DFT results

Task: estimate the PET-MAD, in a cluster expansion on structures that the potential relaxed and DFT didn't result for ZrAsTe (Immm) (pair: As Te).
Answer: critical temperature for disordering predicted by a machine-learned interatomic potential's cluster expansion 3290 K, antisite fraction at 1000 K from an MLIP-based cluster expansion 0.5 % and energy of ordering from the cluster expansion of a machine-learned force field 132 meV atom⁻¹

Task: estimate the PET-OMATPES, in a cluster expansion on structures that the potential relaxed and DFT didn't result for half-Heusler NiZnSb (pair: Ni Zn) (remark: or higher).
Answer: critical temperature for disordering predicted by a machine-learned interatomic potential's cluster expansion 4000 K and T for full site disorder (MLIP-based CE) 4000 K